DFT results

tetragonal RuPt₃ (P4/mmm) by MS-B86bl (remark: doubtful) -> mean density of states in a window of roughly ±0.2 eV centred on EF 1.088 states/eV per atom
orthorhombic MgGe₂SnSe₄ (Cmmm) by GW (G0W0@r2SCAN) -> computed bandgap 0.26 eV
AlNbCN (P3m1), neutral Al-on-C antisite, 36-atom cell by r²SCAN -> mean density of states in a window of roughly ±0.4 eV centred on EF 0.371 states/eV per atom
(110)-oriented cubic CaAuBi surface, 9.7 Å slab by GGA-PBEsol -> mean density of states in a window of roughly ±0.2 eV centred on EF 0.199 states/eV per atom
orthorhombic selenium (P2₁2₁2₁), neutral selenium vacancy (site 1 of 4), 32-atom supercell by HSE06+D3(BJ) -> computed widest DOS gap near the Fermi level EF 2.183 eV, computed energy gap between occupied and unoccupied states 2.183 eV [observed: undoped Se (P3121): band gap = 1.79 eV]
LaPd2Ga (R-3m), (11-20) surface, 13.1 Å film by r²SCAN -> γ_surf 1.18 J/m^2
Zr2FePd (P4/mmm), (110) surface, 4.5 Å film by r²SCAN -> E_vac − EF 3.69 eV
NbMo₂Se₆, neutral selenium vacancy (next to 3 Mo) in a sheet, 27-atom supercell, elemental reference states by GGA-PBEsol -> formation energy E_f 2.73 eV
(112̄0)-oriented rhombohedral GdTlSe₂ surface (R3̄m), 4.1 Å slab by GGA-PBEsol -> net spin moment 1.75 μB per atom
(100)-oriented orthorhombic Cd₄HgSeTe₄ surface (Imm2), 9.1 Å slab by mTASK -> CBM depth below vacuum 3.26 eV
hexagonal Rh₃Cu (P6̄m2) by r2SCAN-L -> computed bandgap 0.00 eV
(112̄0)-oriented rhombohedral In₅NP₂Sb₂ surface (R3m), 8.4 Å slab by PET-OMat-S (machine-learned potential) -> γ_surf 0.21 J/m^2
tetragonal Sr₂RhCoSi₂ (P4̄m2) by HSE -> mean density of states in a window of roughly ±0.4 eV centred on EF 0.404 states/eV per atom
(010)-oriented monoclinic Cd₂ZnS₂Te surface (Cm), 8.3 Å slab by HSE -> CBM depth below vacuum 3.62 eV
YbPt3 (Pm-3m), (111) surface, 4.7 Å film by r²SCAN -> separation of the film's two opposite outermost atomic planes 3.047 Å
Zr3AlC2 MAX phase (P63/mmc), Sr substituting for Zr (6-fold site), 1 in 18 by r²SCAN -> mean density of states in a window of roughly ±0.4 eV centred on EF 0.297 states/eV per atom
monoclinic HfZrTiNi₄AsP₃ (Pm) by HSE (remark: doubtful: the average over energy may be far from the value at the Fermi level itself, and can even change the other way) -> mean density of states in a window of roughly ±0.4 eV centred on EF 0.172 states/eV per atom
CsRbSnBr6 (F-43m) by GGA-PBEsol -> double refraction (ne − no) 0.000
Mg₃Sc₃Pd₂Au, (101̄0) surface slab, ~12 Å thick, indexed on the ordered crystal's axes, outermost Mg replaced by In by GGA-PBEsol -> E_vac − EF 3.79 eV
(010)-oriented monoclinic Ag₂CdSiS₃Te surface (Cm), 15.7 Å slab by HSE -> computed smallest direct gap 2.212 eV
RhPd (P3m1), (11-20) surface, 8.1 Å film by HSE (remark: doubtful: it includes the strain energy of another functional's geometry) -> γ_surf 1.87 J/m^2
tetragonal SrCaIr₂Si₂ (P4mm), nickel incorporated on the iridium sublattice, substitution level 1/8 by vdW-DF-cx (remark: doubtful: it includes the strain energy of another functional's geometry) -> substitutional energy 0.76 eV
(110)-oriented cubic MnCoPtGa surface (F4̄3m), 6.3 Å slab by HSEsol -> net spin moment 1.47 μB per atom
LaCuO3 (R-3c), Cl substituting for O, 1 in 24 by HISS (remark: doubtful: the cell isn't fully relaxed) -> mean density of states in a window of roughly ±0.4 eV centred on EF 0.074 states/eV per atom